AuCoO2 in P63/mmc, Ni substituting for Co, 1 in 8 | BEEF-vdW | net spin magnetisation per cell 0.997 μB | maximum atom-resolved spin moment 0.942 μB
RuRhCoAl in P3m1, #156 | r²SCAN | formation energy from the elements -0.23 eV per atom
Ag$_2$HgGeS$_2$Te$_2$ in Fmm2, #42, (110) facet, 9.0 Å thick film | PBEsol (remark: doubtful: the cells may differ in a second way, such as a distortion that only some of them made, so their differences needn't come from the stated change) | surface energy γ 0.28 J m⁻²
TiAgCu$_4$ in F$\bar{4}$3m, #216, V$_\text{Cu}^{0}$, 24-atom cell, chemical potentials of the pure elements | HSE06 (remark: doubtful: it includes the strain energy of another functional's geometry) | ΔE$_f$ 0.72 eV